Computed values

compound  space group  system  method  remark  result
WTeO₆  #14  -  PBEsol  -  volume per atom 12 Å3/atom
SnSi5  P3m1  +1% biaxial strain in the (0001) plane  PBE  without LO-TO splitting  highest-frequency Γ mode without LO–TO splitting 474 cm-1